Relaxed structures from a DFT study of these cases:
- a Si dangling bond (backed by three N) with added O near the interface of Si3N4 on the polar faces of GaN
- a Si dangling bond (backed by three N) near the interface of Si3N4 on the polar faces of GaN

They can include metastable forms and reference structures, such as a clean host or a free molecule. Learned potentials proposed many of the starting structures, and made any amorphous part.

A periodic cell (Ga75H20N146OSi50, charge -1), relaxed in r2SCAN:
292
Lattice="11.4786 0 0 -0.4415 11.4701 0 -0.2932 -0.2245 23.9293" pbc="T T T"
H 7.228 10.268 0.024
N 10.156 1.227 0.442
N 0.024 6.626 0.547
N 9.177 4.401 0.689
N 1.677 0.426 0.847
N 6.991 1.946 0.81
N 3.834 2.706 0.84
N 0.753 3.56 0.84
N 6.125 4.948 0.787
N 2.156 8.85 0.828
N 10.529 9.628 0.781
N 4.296 11.088 0.779
N 3.039 5.765 0.901
N 8.291 7.339 0.931
N 5.254 8.079 0.916
N 7.411 10.386 1.01
Ga 8.73 2.496 1.241
Ga 10.116 7.83 1.335
Ga 9.221 10.965 1.306
Ga 6.524 0.256 1.443
Ga 3.369 0.896 1.444
Ga 0.395 1.675 1.354
Ga 5.692 3.166 1.395
Ga 10.94 4.87 1.416
Ga 4.759 6.254 1.368
Ga 1.775 7.024 1.367
Ga 0.833 10.174 1.378
Ga 2.577 4.072 1.469
Ga 7.821 5.544 1.458
Ga 3.917 9.323 1.471
Ga 6.978 8.594 1.553
N 0.348 1.735 3.337
N 8.791 2.498 3.271
N 10.961 4.826 3.341
N 10.096 7.84 3.306
N 9.213 10.931 3.294
N 6.527 0.185 3.403
N 3.467 0.939 3.403
N 5.647 3.246 3.372
N 2.562 3.988 3.416
N 7.869 5.54 3.387
N 4.806 6.303 3.384
N 1.682 7.086 3.358
N 3.9 9.357 3.404
N 0.806 10.116 3.359
N 6.997 8.604 3.467
Ga 7.005 1.987 3.95
Ga 1.675 0.443 3.978
Ga 10.084 1.23 3.985
Ga 3.897 2.724 4.024
Ga 0.795 3.502 3.995
Ga 9.203 4.261 3.978
Ga 6.09 5.021 4.01
Ga 3.022 5.799 3.966
Ga -0.061 6.597 4.011
Ga 8.342 7.325 4.011
Ga 5.219 8.069 4.041
Ga 2.117 8.857 4.014
Ga 10.522 9.638 3.966
Ga 7.449 10.416 4
Ga 4.336 11.146 4.047
N 7.003 1.98 5.93
N 9.21 4.268 5.936
N 3.014 5.799 5.944
N 10.522 9.641 5.933
N 1.681 0.451 5.958
N 10.088 1.217 5.955
N 3.896 2.735 5.98
N 0.802 3.504 5.956
N 6.109 5.025 5.962
N -0.073 6.577 5.963
N 8.338 7.338 5.958
N 5.22 8.09 5.987
N 2.124 8.871 5.968
N 7.449 10.408 5.958
N 4.337 11.153 5.997
Ga 6.554 0.203 6.592
Ga 3.441 0.959 6.617
Ga 0.374 1.725 6.619
Ga 8.758 2.486 6.581
Ga 5.669 3.237 6.587
Ga 2.572 4.019 6.593
Ga 10.974 4.783 6.588
Ga 7.877 5.546 6.558
Ga 4.777 6.293 6.59
Ga 1.708 7.079 6.586
Ga 10.097 7.872 6.597
Ga 6.996 8.618 6.569
Ga 3.89 9.364 6.605
Ga 0.803 10.145 6.613
Ga 9.21 10.905 6.605
N 8.756 2.494 8.538
N 5.663 3.233 8.543
N 10.989 4.787 8.543
N 7.876 5.562 8.5
N 4.785 6.285 8.543
N 1.714 7.085 8.533
N 10.105 7.901 8.55
N 6.993 8.624 8.518
N 3.888 9.353 8.549
N 6.544 0.191 8.559
N 3.441 0.963 8.576
N 0.385 1.724 8.596
N 2.574 4.015 8.557
N 0.812 10.144 8.589
N 9.211 10.905 8.569
Ga 9.202 4.298 9.126
Ga -0.056 6.598 9.136
Ga 8.33 7.351 9.117
Ga 5.23 8.079 9.136
Ga 10.083 1.224 9.193
Ga 6.989 1.976 9.185
Ga 3.893 2.747 9.214
Ga 0.831 3.511 9.239
Ga 6.124 5.014 9.154
Ga 3.01 5.797 9.196
Ga 2.131 8.856 9.219
Ga 7.439 10.394 9.185
Ga 4.314 11.138 9.174
Ga 1.702 0.438 9.28
Ga 10.542 9.676 9.281
N 8.343 7.375 11.034
N 10.061 1.241 11.134
N 9.197 4.34 11.051
N 6.14 4.984 11.108
N 3.004 5.801 11.144
N -0.059 6.634 11.057
N 5.244 8.046 11.074
N 4.275 11.092 11.111
N 6.992 1.961 11.155
N 3.893 2.755 11.171
N 0.827 3.526 11.239
N 2.145 8.831 11.178
N 7.427 10.393 11.156
N 1.713 0.424 11.261
N 10.553 9.741 11.316
Ga 6.473 0.157 11.714
Ga 8.773 2.564 11.697
Ga 10.96 4.866 11.653
Ga 7.87 5.622 11.716
Ga 4.796 6.251 11.707
Ga 10.091 7.895 11.731
Ga 6.997 8.585 11.702
Ga 5.665 3.216 11.775
Ga 1.675 7.05 11.818
Ga 3.931 9.281 11.751
Ga 3.484 0.961 11.864
Ga 0.35 1.709 11.852
Ga 2.604 4.051 11.927
Ga 9.125 10.999 11.868
Ga 0.929 10.101 12.012
H 3.732 1.109 13.44
H 0.209 1.52 13.389
N 6.106 0.006 13.547
N 8.951 2.951 13.548
N 10.797 5.2 13.585
N 8.085 5.775 13.633
N 5.016 6.103 13.602
N 9.999 7.818 13.627
N 6.986 8.28 13.591
N 1.405 7.125 13.74
N 4.061 8.681 13.743
N 2.952 4.28 13.8
N 9.031 -0.009 13.93
N 5.58 3.135 13.866
H -0.012 4.535 14.006
N 1.568 9.809 13.96
H 6.553 3.387 14.083
Si 9.155 4.572 14.083
H 4.263 9.617 14.128
Si 8.403 7.419 14.152
Si 5.498 7.611 14.201
Si -0.215 6.836 14.268
Si 4.557 4.652 14.362
H 0.456 2.66 14.457
Si 2.387 8.331 14.488
H 9.329 10.964 14.482
Si 5.611 1.333 14.586
Si 6.964 11.174 14.616
Si 8.845 1.714 14.71
N 0.556 3.403 15.154
N 7.267 1.374 15.278
Si 2.18 3.911 15.274
Si 0.899 10.594 15.255
N 1.527 0.802 15.501
N 9.208 4.325 15.749
N 10.675 10.643 15.679
N 3.372 2.738 15.842
N 4.663 0.46 15.901
N 10.107 1.835 15.902
N 5.698 7.649 15.909
N 8.473 7.859 15.855
N 6.592 10.174 15.921
N -0.384 6.788 16.015
N 4.709 4.835 16.09
Si 10.619 3.459 16.179
N 2.81 8.033 16.173
Si -0.095 0.803 16.283
Si 3.026 1.177 16.278
H 9.044 5.111 16.365
N 1.959 5.258 16.401
Si 7.043 8.591 16.444
Si 9.809 7.583 16.903
Si 4.381 7.916 16.917
N 1.293 10.022 16.894
Si 5.277 10.865 16.924
Si 4.54 3.342 16.983
H 6.434 2.069 17.075
Si 3.451 5.396 17.222
Si 0.506 5.752 17.159
Si -0.358 10.196 17.303
N 4.249 9.578 17.519
N 11.08 4.208 17.616
Si 2.516 9.163 17.607
N 5.697 2.363 17.719
H 6.827 6.043 17.83
N 2.596 1.348 17.924
N 10.306 8.915 17.942
N -0.134 0.319 18.002
N 9.406 6.429 18.089
N 4.071 6.695 18.122
N 7.098 8.78 18.148
N 6.853 0.125 18.171
N 3.49 3.992 18.192
H 2.062 0.602 18.342
N 0.611 6.75 18.589
H 8.706 2.149 18.762
Si 7.931 5.989 18.8
Si 2.686 2.722 18.943
Si 7.378 10.37 18.88
N 9.656 2.208 19.116
Si 10.065 3.89 19.059
Si 5.904 1.281 19.162
N 8.364 4.427 19.347
N 2.108 8.849 19.336
Si 10.372 0.686 19.421
Si 10.574 6.51 19.379
N 8.989 10.678 19.495
Si 6.509 8.138 19.716
Si 10.112 9.294 19.651
N 4.979 -0.078 19.948
Si 4.31 6.283 19.887
Si 1.615 7.264 19.946
N 1.319 3.025 19.975
N 3.849 2.283 20.103
N 5.442 4.874 20.125
N 10.945 4.976 20.077
N 7.504 6.874 20.236
N 4.894 7.964 20.228
N 2.572 5.858 20.277
N 9.902 7.767 20.32
N 6.657 9.764 20.317
N 6.423 2.463 20.376
N 2.147 0.32 20.506
Si 7.117 4.045 20.456
Si 1.144 4.655 20.623
N -0.023 9.889 20.598
Si 1.725 10.063 20.587
Si 3.784 0.73 20.799
Si 4.913 3.362 20.771
Si 4.791 9.728 20.807
N 10.996 0.935 21.137
Si 1.137 1.596 21.062
H -0.383 10.701 21.116
Si 8.686 7.379 21.477
H 0.161 8.227 21.521
N 0.705 7.365 21.564
N 3.142 9.878 21.677
Si 7.269 10.107 21.918
N 8.365 0.302 22.133
N 7.349 4.317 22.18
N 0.774 4.827 22.329
N 8.245 8.781 22.311
H 7.557 0.853 22.444
N 4.516 3.642 22.413
N 9.544 6.03 22.365
N 5.54 10.166 22.399
N 4.074 0.938 22.475
Si 9.802 1.266 22.497
N 1.673 2.297 22.546
N 10.116 3.036 22.521
Si -0.168 6.234 22.65
O 5.39 6.346 22.644
Si 8.944 4.4 22.835
Si 5.734 4.854 22.943
Si 3.441 2.418 23.044
Si 0.376 3.349 23.045
Si 4.057 10.826 22.958
H 1.922 8.615 23.735
H 10.153 9.386 23.689
H 7.901 7.231 23.849
H 5.045 7.7 23.819

A periodic cell (Ga75H20N146OSi50, charge -1), relaxed in r2SCAN:
292
Lattice="11.4786 0 0 -0.4415 11.4701 0 -0.2932 -0.2245 23.9293" pbc="T T T"
H 7.231 10.247 0.025
N 10.156 1.225 0.442
N 0.026 6.624 0.548
N 9.176 4.401 0.692
N 1.682 0.424 0.844
N 6.989 1.951 0.81
N 3.837 2.704 0.845
N 0.755 3.559 0.842
N 6.122 4.964 0.789
N 2.163 8.846 0.834
N 10.537 9.628 0.785
N 4.3 11.076 0.779
N 3.051 5.758 0.902
N 8.3 7.343 0.938
N 5.258 8.03 0.888
N 7.409 10.377 1.011
Ga 8.731 2.492 1.248
Ga 10.119 7.835 1.347
Ga 9.216 10.953 1.308
Ga 6.526 0.248 1.439
Ga 3.377 0.88 1.448
Ga 0.398 1.669 1.357
Ga 5.69 3.166 1.411
Ga 10.944 4.871 1.42
Ga 4.745 6.298 1.441
Ga 1.784 7.021 1.368
Ga 3.968 9.264 1.443
Ga 0.847 10.168 1.381
Ga 2.581 4.072 1.478
Ga 7.829 5.556 1.469
Ga 6.921 8.572 1.533
N 0.349 1.732 3.338
N 8.793 2.497 3.273
N 10.962 4.824 3.344
N 10.101 7.838 3.314
N 9.215 10.93 3.295
N 6.529 0.184 3.4
N 3.469 0.939 3.405
N 5.65 3.245 3.378
N 2.561 3.984 3.423
N 7.869 5.538 3.393
N 4.8 6.287 3.432
N 1.685 7.081 3.362
N 3.897 9.36 3.407
N 0.808 10.115 3.362
N 7.006 8.603 3.472
Ga 1.678 0.441 3.979
Ga 10.085 1.226 3.986
Ga 7.007 1.98 3.953
Ga 3.898 2.72 4.029
Ga 0.794 3.498 3.999
Ga 9.205 4.26 3.982
Ga 6.095 5.014 4.029
Ga 3.014 5.793 3.988
Ga -0.057 6.597 4.015
Ga 8.342 7.331 4.012
Ga 5.221 8.075 4.03
Ga 2.125 8.857 4.011
Ga 10.525 9.639 3.968
Ga 7.45 10.408 3.994
Ga 4.337 11.137 4.042
N 7.004 1.978 5.933
N 9.212 4.266 5.939
N 10.523 9.641 5.936
N 1.683 0.451 5.96
N 10.089 1.216 5.957
N 3.898 2.734 5.985
N 0.802 3.502 5.959
N 6.114 5.02 5.976
N 3.011 5.795 5.96
N -0.072 6.575 5.968
N 8.341 7.335 5.963
N 5.221 8.089 5.988
N 2.123 8.869 5.971
N 7.451 10.408 5.959
N 4.339 11.153 5.998
Ga 6.555 0.2 6.591
Ga 3.443 0.956 6.617
Ga 0.375 1.723 6.62
Ga 8.759 2.484 6.583
Ga 5.67 3.234 6.592
Ga 2.571 4.015 6.6
Ga 10.975 4.782 6.59
Ga 7.881 5.546 6.563
Ga 4.779 6.295 6.589
Ga 1.707 7.08 6.591
Ga 10.097 7.872 6.597
Ga 6.996 8.617 6.565
Ga 3.892 9.362 6.601
Ga 0.805 10.143 6.613
Ga 9.21 10.903 6.604
N 8.756 2.493 8.54
N 5.664 3.231 8.548
N 10.99 4.786 8.547
N 7.878 5.561 8.505
N 4.785 6.284 8.546
N 1.714 7.085 8.538
N 6.994 8.623 8.518
N 3.888 9.353 8.549
N 6.544 0.19 8.56
N 3.442 0.962 8.578
N 0.386 1.723 8.599
N 2.574 4.013 8.563
N 10.107 7.901 8.552
N 0.813 10.145 8.591
N 9.212 10.905 8.571
Ga 9.203 4.297 9.127
Ga -0.056 6.598 9.137
Ga 8.331 7.352 9.117
Ga 5.231 8.078 9.133
Ga 10.083 1.223 9.193
Ga 6.991 1.974 9.186
Ga 3.894 2.745 9.216
Ga 0.83 3.51 9.241
Ga 6.125 5.014 9.153
Ga 3.011 5.797 9.195
Ga 2.131 8.856 9.218
Ga 7.44 10.393 9.182
Ga 4.315 11.136 9.171
Ga 1.704 0.438 9.281
Ga 10.543 9.676 9.28
N 8.344 7.376 11.034
N 10.062 1.242 11.136
N 9.197 4.34 11.053
N 6.14 4.984 11.108
N 3.004 5.801 11.144
N -0.06 6.634 11.059
N 5.244 8.046 11.074
N 4.275 11.092 11.111
N 6.992 1.961 11.157
N 3.894 2.755 11.174
N 0.826 3.525 11.242
N 2.144 8.832 11.179
N 7.428 10.393 11.155
N 1.715 0.426 11.266
N 10.553 9.742 11.317
Ga 6.474 0.155 11.712
Ga 8.773 2.564 11.698
Ga 10.96 4.867 11.653
Ga 7.87 5.622 11.715
Ga 4.796 6.252 11.703
Ga 10.091 7.896 11.729
Ga 6.997 8.586 11.7
Ga 3.931 9.281 11.747
Ga 5.666 3.217 11.774
Ga 1.675 7.05 11.816
Ga 3.487 0.962 11.864
Ga 0.349 1.71 11.854
Ga 2.603 4.052 11.925
Ga 9.126 10.998 11.865
Ga 0.928 10.102 12.01
H 3.753 1.115 13.443
H 0.207 1.52 13.392
N 6.104 0 13.545
N 8.95 2.952 13.549
N 10.795 5.202 13.586
N 8.083 5.776 13.632
N 5.013 6.104 13.601
N 9.998 7.82 13.627
N 6.984 8.281 13.59
N 1.403 7.127 13.739
N 4.06 8.681 13.742
N 2.95 4.278 13.799
N 9.028 -0.007 13.932
N 5.578 3.136 13.865
H -0.013 4.537 14.006
N 1.567 9.814 13.96
H 6.55 3.387 14.085
Si 9.153 4.574 14.082
Si 8.402 7.42 14.149
H 4.264 9.619 14.123
Si 5.497 7.611 14.196
Si -0.216 6.839 14.266
Si 4.555 4.651 14.357
H 0.449 2.661 14.455
Si 2.385 8.335 14.484
H 9.326 10.966 14.481
Si 5.601 1.331 14.577
Si 6.961 11.175 14.615
Si 8.84 1.714 14.71
N 0.552 3.401 15.153
N 7.26 1.375 15.274
Si 2.176 3.908 15.27
Si 0.898 10.598 15.254
N 1.525 0.805 15.504
N 9.205 4.328 15.749
N 10.673 10.645 15.679
N 3.369 2.738 15.845
N 4.659 0.46 15.902
N 10.101 1.836 15.906
N 5.697 7.65 15.905
N 8.472 7.861 15.853
N 6.59 10.175 15.92
N -0.385 6.791 16.014
N 4.708 4.834 16.087
Si 10.615 3.46 16.178
N 2.807 8.038 16.169
Si -0.098 0.806 16.283
Si 3.023 1.177 16.281
H 9.044 5.116 16.362
N 1.954 5.257 16.398
Si 7.042 8.591 16.44
Si 9.808 7.587 16.9
Si 4.379 7.923 16.906
N 1.293 10.027 16.894
Si 5.276 10.866 16.92
Si 4.537 3.342 16.982
H 6.427 2.067 17.064
Si 3.448 5.395 17.211
Si 0.503 5.754 17.156
Si -0.359 10.2 17.303
N 4.249 9.579 17.52
N 11.075 4.21 17.615
Si 2.514 9.165 17.605
N 5.697 2.365 17.716
H 6.823 6.045 17.83
N 2.598 1.353 17.928
N 10.306 8.918 17.941
N -0.136 0.321 18.003
N 9.404 6.433 18.087
N 4.067 6.697 18.107
N 7.098 8.779 18.145
N 6.86 0.127 18.166
N 3.492 3.998 18.193
H 2.068 0.606 18.35
N 0.609 6.75 18.588
H 8.723 2.145 18.71
Si 7.931 5.994 18.797
Si 2.677 2.73 18.944
Si 7.381 10.369 18.877
N 9.651 2.209 19.119
Si 10.064 3.89 19.058
Si 5.917 1.281 19.153
N 8.36 4.431 19.345
N 2.105 8.851 19.334
Si 10.372 0.689 19.424
Si 10.571 6.514 19.376
N 8.989 10.679 19.496
Si 6.507 8.14 19.714
Si 10.113 9.297 19.65
N 4.978 -0.057 19.937
Si 4.295 6.29 19.851
Si 1.61 7.268 19.947
N 1.301 3.03 19.967
N 3.818 2.304 20.129
N 5.434 4.893 20.142
N 10.936 4.98 20.077
N 7.503 6.875 20.235
N 4.892 7.96 20.229
N 2.572 5.864 20.275
N 9.902 7.771 20.318
N 6.654 9.766 20.311
N 6.408 2.475 20.369
Si 7.112 4.05 20.447
N 2.146 0.325 20.506
Si 1.132 4.656 20.621
N -0.022 9.892 20.597
Si 1.726 10.069 20.585
Si 3.782 0.739 20.802
Si 4.902 3.373 20.765
Si 4.792 9.745 20.8
N 10.995 0.94 21.138
Si 1.136 1.602 21.06
H -0.383 10.703 21.117
Si 8.689 7.383 21.475
H 0.163 8.231 21.524
N 0.703 7.367 21.564
N 3.147 9.89 21.665
Si 7.266 10.113 21.916
N 8.366 0.306 22.132
N 7.349 4.313 22.183
N 0.773 4.83 22.327
N 8.235 8.78 22.306
N 4.525 3.652 22.42
N 9.542 6.03 22.363
N 5.542 10.187 22.383
H 7.561 0.846 22.471
N 4.081 0.942 22.477
Si 9.803 1.266 22.504
N 1.678 2.305 22.541
N 10.117 3.039 22.522
O 5.494 6.317 22.574
Si -0.168 6.237 22.657
Si 8.954 4.401 22.844
Si 0.38 3.353 23.05
Si 5.774 4.77 22.973
Si 4.061 10.825 22.964
Si 3.439 2.414 23.052
H 5.25 6.993 23.27
H 1.926 8.607 23.741
H 10.166 9.385 23.693
H 7.929 7.243 23.856

A periodic cell (Ga75H20N146OSi50, charge +1), relaxed in r2SCAN:
292
Lattice="11.4786 0 0 -0.4415 11.4701 0 -0.2932 -0.2245 23.9293" pbc="T T T"
H 7.347 10.28 0.021
N 10.205 1.226 0.475
N 6.234 5.016 0.621
N 0.065 6.631 0.557
N 9.255 4.392 0.71
N 1.728 0.436 0.832
N 7.046 1.965 0.783
N 3.899 2.708 0.829
N 3.101 5.766 0.832
N 2.206 8.852 0.825
N 10.581 9.641 0.789
N 4.334 11.079 0.784
N 0.825 3.566 0.851
N 8.357 7.373 0.93
N 5.314 8.082 0.857
N 7.463 10.408 1.014
Ga 8.782 2.496 1.285
Ga 4.803 6.264 1.339
Ga 9.276 10.966 1.348
Ga 6.562 0.269 1.436
Ga 0.455 1.681 1.381
Ga 5.744 3.175 1.387
Ga 11.017 4.876 1.445
Ga 7.915 5.578 1.44
Ga 1.832 7.025 1.359
Ga 10.181 7.85 1.37
Ga 0.886 10.185 1.389
Ga 3.413 0.893 1.464
Ga 2.645 4.082 1.466
Ga 3.956 9.325 1.493
Ga 7.036 8.617 1.56
N 0.392 1.744 3.345
N 8.832 2.506 3.279
N 5.695 3.274 3.337
N 4.859 6.315 3.329
N 1.731 7.088 3.341
N 10.145 7.851 3.321
N 9.255 10.941 3.312
N 6.565 0.201 3.389
N 3.509 0.951 3.406
N 2.611 4.004 3.402
N 11.008 4.833 3.353
N 7.911 5.553 3.358
N 3.944 9.361 3.406
N 0.85 10.128 3.36
N 7.035 8.617 3.459
Ga 1.717 0.452 3.999
Ga 10.128 1.24 4.005
Ga 7.043 1.999 3.957
Ga 3.941 2.74 4.022
Ga 0.845 3.512 4.007
Ga 9.244 4.274 3.985
Ga 6.138 5.041 4.006
Ga 3.07 5.811 3.969
Ga -0.012 6.606 4.024
Ga 8.384 7.34 4.015
Ga 5.262 8.077 4.045
Ga 2.154 8.862 4.019
Ga 10.568 9.651 3.988
Ga 7.484 10.432 4.01
Ga 4.378 11.156 4.053
N 7.027 1.994 5.923
N 9.236 4.281 5.931
N 6.137 5.039 5.946
N 3.048 5.812 5.934
N 10.553 9.653 5.942
N 1.711 0.462 5.965
N 10.117 1.23 5.962
N 3.928 2.749 5.969
N 0.835 3.515 5.957
N -0.041 6.588 5.965
N 8.366 7.349 5.952
N 5.247 8.096 5.979
N 2.151 8.88 5.966
N 7.475 10.42 5.958
N 4.365 11.163 5.994
Ga 6.58 0.214 6.598
Ga 3.469 0.972 6.619
Ga 0.403 1.737 6.631
Ga 8.783 2.499 6.586
Ga 5.696 3.252 6.589
Ga 2.602 4.031 6.597
Ga 11.002 4.794 6.593
Ga 7.904 5.559 6.562
Ga 4.806 6.304 6.597
Ga 1.737 7.09 6.594
Ga 10.124 7.883 6.603
Ga 7.023 8.628 6.572
Ga 3.915 9.373 6.607
Ga 0.832 10.156 6.627
Ga 9.236 10.916 6.614
N 8.768 2.503 8.537
N 5.677 3.245 8.539
N 11.001 4.798 8.544
N 7.889 5.573 8.497
N 4.796 6.296 8.543
N 1.726 7.096 8.535
N 7.004 8.633 8.515
N 3.899 9.363 8.547
N 6.557 0.202 8.558
N 3.456 0.978 8.575
N 0.4 1.735 8.603
N 2.588 4.028 8.555
N 10.117 7.912 8.551
N 0.828 10.158 8.598
N 9.225 10.917 8.572
Ga 9.212 4.307 9.126
Ga -0.047 6.609 9.139
Ga 8.342 7.363 9.119
Ga 5.241 8.091 9.137
Ga 10.095 1.235 9.197
Ga 7.001 1.986 9.186
Ga 3.907 2.761 9.214
Ga 0.842 3.524 9.242
Ga 6.136 5.026 9.152
Ga 3.02 5.808 9.199
Ga 2.141 8.866 9.226
Ga 7.452 10.402 9.183
Ga 4.326 11.148 9.167
Ga 1.718 0.452 9.287
Ga 10.554 9.686 9.285
N 8.339 7.387 11.035
N 10.064 1.252 11.139
N 9.193 4.346 11.05
N 6.137 4.995 11.101
N 2.997 5.811 11.146
N -0.067 6.646 11.06
N 5.238 8.057 11.074
N 4.272 11.102 11.104
N 6.99 1.968 11.156
N 3.894 2.771 11.175
N 0.823 3.538 11.241
N 2.137 8.843 11.187
N 7.429 10.398 11.151
N 1.722 0.442 11.28
N 10.552 9.752 11.32
Ga 10.952 4.878 11.648
Ga 6.476 0.157 11.701
Ga 8.77 2.571 11.697
Ga 7.865 5.631 11.705
Ga 4.791 6.26 11.695
Ga 10.083 7.908 11.736
Ga 6.99 8.594 11.702
Ga 3.924 9.292 11.747
Ga 3.5 0.978 11.848
Ga 5.669 3.232 11.772
Ga 1.664 7.059 11.82
Ga 0.348 1.725 11.856
Ga 2.594 4.064 11.925
Ga 9.123 11.007 11.862
Ga 0.918 10.116 12.013
H 0.202 1.538 13.396
N 6.08 -0.037 13.526
H 3.846 1.158 13.454
N 8.925 2.954 13.555
N 10.766 5.207 13.582
N 8.053 5.777 13.624
N 4.986 6.106 13.592
N 9.966 7.828 13.638
N 6.953 8.283 13.594
N 1.367 7.134 13.748
N 4.021 8.687 13.746
N 2.925 4.276 13.811
N 9 -0.002 13.932
N 5.555 3.142 13.859
H -0.037 4.547 13.996
N 1.52 9.831 13.979
H 6.524 3.38 14.101
Si 9.122 4.579 14.076
Si 8.368 7.416 14.145
H 4.232 9.625 14.123
Si 5.459 7.614 14.187
Si 4.537 4.654 14.345
Si -0.254 6.839 14.268
H 0.423 2.681 14.435
Si 5.531 1.302 14.521
Si 2.341 8.351 14.48
H 9.296 10.973 14.485
Si 6.93 11.161 14.603
Si 8.788 1.711 14.705
N 0.524 3.407 15.152
N 7.204 1.359 15.256
Si 2.15 3.908 15.278
Si 0.84 10.608 15.274
N 1.476 0.817 15.534
N 9.178 4.346 15.748
N 10.612 10.67 15.701
N 4.605 0.438 15.877
N 10.038 1.849 15.933
N 3.332 2.752 15.881
N 5.64 7.637 15.903
N 8.425 7.829 15.86
N 6.551 10.146 15.903
N -0.436 6.762 16.027
N 4.7 4.837 16.082
Si 10.579 3.466 16.151
N 2.74 8.051 16.173
Si -0.15 0.826 16.299
Si 2.988 1.18 16.288
H 9.006 5.128 16.365
Si 6.994 8.563 16.435
N 1.943 5.229 16.451
Si 9.74 7.547 16.922
Si 4.32 7.942 16.886
N 1.215 10.041 16.924
Si 5.231 10.838 16.874
H 6.4 2.005 16.996
Si 4.549 3.341 16.96
Si 3.457 5.39 17.216
Si 0.481 5.763 17.158
Si -0.443 10.209 17.318
N 4.194 9.583 17.513
N 11.068 4.157 17.615
Si 2.455 9.178 17.595
N 5.683 2.312 17.661
N 2.576 1.373 17.941
N 10.226 8.913 17.947
N -0.235 0.353 18.036
H 6.717 5.854 17.954
N 6.83 0.073 18.137
N 9.304 6.388 18.114
N 4.02 6.721 18.101
N 7.045 8.734 18.149
N 3.606 4.028 18.264
H 2.028 0.643 18.372
H 8.853 2.099 18.547
N 0.511 6.783 18.573
Si 7.853 5.884 18.892
Si 7.341 10.323 18.873
Si 2.728 2.742 18.956
Si 5.846 1.195 19.066
Si 10.128 3.895 19.051
N 2.059 8.857 19.331
N 9.483 2.185 19.357
N 8.442 4.353 19.368
Si 10.496 6.495 19.369
Si 10.336 0.635 19.511
N 8.944 10.644 19.553
Si 6.472 8.099 19.721
Si 10.077 9.273 19.661
Si 4.089 6.423 19.836
N 4.949 -0.123 19.919
Si 1.472 7.322 19.942
N 1.363 3.051 19.993
N 3.931 2.274 20.076
N 10.954 4.977 20.082
N 6.441 2.386 20.245
N 2.439 5.93 20.246
N 4.834 7.984 20.241
N 7.464 6.84 20.276
N 9.867 7.75 20.334
N 6.632 9.733 20.32
N 2.15 0.328 20.498
Si 7.802 3.294 20.516
N 5.17 5.143 20.487
Si 1.142 4.684 20.628
N -0.045 9.89 20.59
Si 1.707 10.067 20.59
Si 5.019 3.372 20.706
Si 3.794 0.718 20.789
Si 4.762 9.721 20.797
Si 1.159 1.605 21.067
H -0.408 10.674 21.144
N 11.012 0.927 21.171
Si 8.663 7.348 21.488
N 0.655 7.407 21.597
H 0.103 8.263 21.591
N 3.117 9.841 21.68
O 5.53 5.716 21.846
Si 7.252 10.075 21.916
N 7.582 3.924 22.14
N 8.389 0.282 22.189
N 0.797 4.848 22.335
N 8.194 8.729 22.337
N 4.719 3.398 22.399
N 9.546 5.998 22.383
N 5.524 10.121 22.397
N 4.067 0.86 22.465
N 1.748 2.309 22.536
N 10.23 3.004 22.544
Si 9.857 1.226 22.571
H 7.633 0.765 22.697
Si -0.158 6.245 22.677
Si 9.095 4.343 22.881
Si 5.964 4.458 22.854
Si 3.499 2.337 23.044
Si 4.042 10.77 22.965
Si 0.471 3.357 23.065
H 1.967 8.629 23.732
H 10.209 9.401 23.699
H 5.066 7.945 23.768
H 8.012 7.322 23.851
